DFT results

* Cd3Zn3S4Se2 in P1, No. 1, neutral Se self-interstitial (Se_i), 36-atom cell, from the pure elements: PBEsol+D3 (remark: doubtful: it includes the strain energy of another functional's geometry) ΔEf 1.5 eV
* Fe2Co3Ni2 in R3m, No. 160, (11-20) surface, 3.7 Å film: r2SCAN E_vac − EF 4.1 eV
* CaLaPTe in R3m, No. 160, neutral La monovacancy (V_La), 28-atom cell: r2SCAN average outward displacement of the defect's nearest neighbors 0.068 Å, maximum displacement of a host atom from its unrelaxed position 0.150 Å
* HfTiSb in P4/nmm, No. 129, Sn on the Sb site (Sn_Sb), 1 in 8: r2SCAN near-Fermi-level density of states (DOS, window half-width ≈ 0.4 eV) 0.590 states/eV per atom
* Ba4Sr3MgSi4 in Pm, No. 6: MACE-MPA-0 (machine-learned potential) G_VRH 16.05 GPa, Hill Young's modulus EH 41.45 GPa, highest zone-center phonon frequency of the computed cell 243.0 1/cm, alloy formation enthalpy from the Pnma parent compounds BaSrSi and BaMgSi 11.68 meV atom⁻¹, Poisson's ratio (Voigt–Reuss–Hill average) 0.291, speed of sound (longitudinal, polycrystalline) 3.733 km s⁻¹
* Pb3CdSn2Te6 in Pm, No. 6: optB88-vdW near-Fermi-level density of states (DOS, window half-width ≈ 0.4 eV) 0.120 states/eV per atom
* palladium(II) selenide (PdSe) in P42/mmc, No. 131: r2SCAN a-axis length 3.674 Å, length of lattice vector c 6.482 Å
* HfZrS2Se2 in P2/m, Bi substituting for Se (next to 3 Zr), 1 in 8: r2SCAN0 (remark: doubtful) net spin magnetisation per cell 0.500 Bohr magnetons, largest local magnetic moment (spin contribution) 0.218 Bohr magnetons
* Ba2TiSnO6 in Amm2, No. 38, neutral interstitial Cu (Cu_i), 30-atom cell, from the pure elements: HSE06 (remark: doubtful: it includes the strain energy of another functional's geometry) ΔEf 5.1 eV
* 6R-tantalum diselenide, Mg on the Ta site (Mg_Ta) (site 1 of 2), 1 in 8: r2SCAN+D3(BJ) substitution energy 0.2 eV
* Mg3Y3AgZn2 in P-62m, No. 189: SevenNet-l3i5 (machine-learned potential) (remark: doubtful: it relaxed to a cell whose proportions differ from the given one's by over 8%) frequency of the lowest Γ-point optical mode (negative values denote imaginary frequencies) 65.85 1/cm
* MgB2GeO6 in R-3: PBEsol computed largest energy gap near the Fermi level 4.498 eV, computed energy separation between the highest filled and lowest empty states 4.498 eV
* MgHgZn2S4 in R3m, No. 160, (11-20) surface, 3.9 Å film: PBEsol E_surf 0.3 J/m2
* AlSBr in C2/m, No. 12, Cd on the Al site (Cd_Al), 1 in 12: rVV10 substitution energy 2.7 eV
* ZrPd2Cu, (100)-oriented film, about 8 Å thick ({110} on the underlying tetragonal axes), with Ag for the outermost Cu: HSE06 E_vac − EF 4.1 eV
* Y2VO5 in C2/c, No. 15: AM05 (remark: doubtful: it includes the strain energy of another functional's geometry) ΔEf -3.2 eV/atom